Computed values

We ran GW (G₀W₀@LDA) on brucite (MgH2O2) ((0001)-plane biaxial strain: +2%) and found that its theoretical direct band gap is 7.400 eV.